DFT results

cubic Co2 Nb1 Ti1 in Fm-3m by HSE06 hybrid DFT -> total magnetic moment per atom 0.78 μB/atom
orthorhombic Be1 Mg2 O3 in Imm2 by HSE06 hybrid DFT -> average volume per atom 10.0 Å^3/atom
Ca6S5 in C2/m by HSE06 hybrid DFT -> theoretical bandgap energy 0.91 eV
Bi2O2Se in I4/mmm, -1% uniaxial strain along [100] by DFT (PBEsol) -> theoretical bandgap energy 0.42 eV
tetragonal La1 Mg4 Si3 in P4/mmm by mBEEF -> theoretical bandgap energy 0.00 eV
rhombohedral Mo2 Ta2 V1 in R-3m by HSE06 hybrid DFT (remark: without LO-TO splitting) -> highest optical phonon frequency at Γ 234 1/cm
tetragonal Be1 Se1 in P4₂/mnm by PET-OMAD-S (machine-learned potential) -> single-crystal elastic constant C44 44.31 GPa, ν (Hill average) 0.273, longitudinal acoustic velocity (polycrystalline average) 5.527 km s⁻¹, S-wave velocity of the polycrystalline material 3.089 km s⁻¹, Θ_D (elastic) 392.8 K
orthorhombic Ni1 Si1 in Pmmn, on the lattice of NiAl by HSE06 hybrid DFT -> density of states N(E) averaged over approximately E_F ± 0.2 eV 0.178 states/eV per atom, mean Fermi velocity ⟨v_F⟩ 5.817 10⁵ m/s